Ca2LuS3 [P-3m1, No. 164] was studied in PET-OMat-S (machine-learned potential), where its average volume per atom equals 22 Å³/atom.

AgPd2Sn [P4mm] was studied in DFT-HSE06 (remark: without LO-TO splitting), where its maximum zone-center phonon frequency (no LO-TO splitting) equals 176 cm⁻¹.

Within rigid-ion Morse (force field), LiNbO3-type ZnTiO3 [R3c, No. 161] (under uniaxial strain of +1.6% in the [1-100] direction) is found to have a strain energy of 2.206 meV/atom and a uniaxial stress σ (positive in tension) of 4.319 GPa.

Within r2SCAN+D3(BJ), HgGaBr4 [P-1, No. 2] (external pressure of 6 GPa) is found to have a first-shell Hg bond distance (max.) of 2.620 angstrom and a dilatation ΔV/V of -19.66 %.

Ba4Pt2ZnCuSb4 [Imm2] (-3% uniaxial strain along [001], other dimensions held) was studied in DFT-r2SCAN, where its softest optical mode frequency at q = 0 (negative if unstable) equals 46.55 cm⁻¹.

Within DFT-PBEsol, WGeSi [F222] is found to have a density of electronic states g(E) within roughly 0.2 eV on either side of the Fermi level of 0.408 states/eV per atom, a modulus of rigidity (Hill average) of 102.3 GPa, a modulus of elasticity (Hill average) of 263.8 GPa, an orientationally averaged unscreened plasma frequency of 3.470 eV, a direction-averaged resistivity scaling figure of merit (ρ_0λ) of 18.33 10⁻¹⁶ Ω m² and a ν_H of 0.290.

In3Al2P4Sb [R3m] was studied in DFT-PBEsol, where its softest optical mode frequency at q = 0 (negative if unstable) equals 28.00 cm⁻¹.

Within SevenNet-l3i5 (machine-learned potential), SrCaHf2O6 [Pmc2_1, No. 26] is found to have a modulus of rigidity (Hill average) of 87.95 GPa, a modulus of elasticity (Hill average) of 222.0 GPa, a ν_H of 0.262, a longitudinal sound speed in the polycrystalline material of 6.161 km/s, a polycrystalline shear wave velocity of 3.498 km/s and a Debye temperature from elastic constants of 487.3 K.

ScSb2SeS3Br [Cm, No. 8] was studied in optB88-vdW (remark: doubtful: it includes the strain energy of another functional's geometry), where its ΔH_mix relative to ScSb2S4Br (C2/m) and ScSb2Se4Br (C2/m) equals -8.046 meV/atom.

Within DFT-PBEsol, AgMn2GaSe4 [I-42m, No. 121] (at the lattice parameters of AgCd2GaSe4) is found to have a softest optical mode frequency at q = 0 (negative if unstable) of 47.29 cm⁻¹.

Within DFT-HSE06, Li2RhIn [F-43m] (on the lattice of Li2AgIn) is found to have a density of electronic states g(E) within roughly 0.2 eV on either side of the Fermi level of 0.342 states/eV per atom and a Fermi-surface average of v_F of 8.103 10⁵ m/s.

Within DFT-HSE06, LuOH [R-3m, No. 166] is found to have an average volume per atom of 12 Å³/atom.

Within PBEsol+D3(BJ), InAl2PAs2 [Imm2] (at 4 GPa) is found to have a calculated band-gap energy of 1.4 eV.

Cu8SeO3 [F-43m, No. 216] was studied in DFT-r2SCAN, where its electron effective mass equals 0.67 m_0.

Within vdW-DF2, In4BiSb3 [P-43m] (+0.8% uniaxial strain along [001]) (remark: without LO-TO splitting) is found to have a maximum zone-center phonon frequency (no LO-TO splitting) of 139 cm⁻¹.

Sc2SnSi3O11 [P1, No. 1] was studied in rVV10, where its softest optical mode frequency at q = 0 (negative if unstable) equals 62.66 cm⁻¹.

ordered BaS0.5Te0.5 [P4/mmm, No. 123] was studied in vdW-DF3-opt1, where its average volume per atom equals 38 Å³/atom.

Na2Ga2SeTe3 [C2, No. 5] was studied in DFT-r2SCAN (remark: without LO-TO splitting), where its maximum zone-center phonon frequency (no LO-TO splitting) equals 233 cm⁻¹.

Ti4ZrV3C4 [R3m] was studied in DFT-HSE06, where its density of electronic states g(E) within roughly 0.4 eV on either side of the Fermi level equals 0.530 states/eV per atom.

Within MACE-MPA-0 (machine-learned potential), SrMg2Cu2 [I4/mmm, No. 139] is found to have a modulus of rigidity (Hill average) of 18.38 GPa, a modulus of elasticity (Hill average) of 47.58 GPa, an elastic tensor component C11 of 50.98 GPa, an elastic tensor component C12 of 29.22 GPa, an elastic tensor component C13 of 31.19 GPa and an elastic tensor component C33 of 64.41 GPa.

Ge2MnSe4 [R-3m, No. 166] was studied in HSE12s, where its largest single-site spin moment (m_max) equals 4.381 μ_B.

Within PET-OMat-S (machine-learned potential), Sr2YScNi4Zn2 [C222, No. 21] (remark: without LO-TO splitting) is found to have a maximum zone-center phonon frequency (no LO-TO splitting) of 213 cm⁻¹.

PtNi2Ga [P4/mmm, No. 123] was studied in HISS (remark: doubtful: it relaxed to a cell whose proportions differ from the given one's by over 8%; without LO-TO splitting), where its maximum zone-center phonon frequency (no LO-TO splitting) equals 235 cm⁻¹.

Within rev-vdW-DF2, ScHf3N2S2 [P3m1] is found to have an average volume per atom of 14 Å³/atom.

Within r2SCAN+SOC, Au2Ge2BiSb [Pm, No. 6] (uniaxially strained by +1% along [001], zero transverse strain) is found to have a density of electronic states g(E) within roughly 0.2 eV on either side of the Fermi level of 0.437 states/eV per atom.

Pt7Au [Fm-3m, No. 225] was studied in DFT-HSE06, where its density of electronic states g(E) within roughly 0.2 eV on either side of the Fermi level equals 0.967 states/eV per atom.

Within DFT-PBEsol, Mg2AsH [R-3m, No. 166] (remark: doubtful) is found to have a hole effective mass (harmonic mean over directions) of 0.376 m_0.

Within SevenNet-l3i5 (machine-learned potential), Mg6La4CuAg [Fmm2, No. 42] (remark: doubtful: it relaxed to a cell whose proportions differ from the given one's by over 8%) is found to have a formation energy of -0.1 eV per atom.

Within GW (G0W0@PBE), RbMgAuS2 [Cmme] is found to have a calculated lowest direct band-gap energy E_dir of 3.221 eV.

MgSc2GeO6 [P-3m1, No. 164] ((0001) in-plane biaxial strain of +1.6%) was studied in DFT-PBEsol (remark: without LO-TO splitting), where its maximum zone-center phonon frequency (no LO-TO splitting) equals 759 cm⁻¹.

Within TASK, Al2SSe2 [Imm2, No. 44] is found to have a hole effective mass (harmonic mean over directions) of 1.333 m_0.

VW3 [P4/mmm] was studied in MACE-MPA-0 (machine-learned potential) (remark: without LO-TO splitting), where its maximum zone-center phonon frequency (no LO-TO splitting) equals 268 cm⁻¹.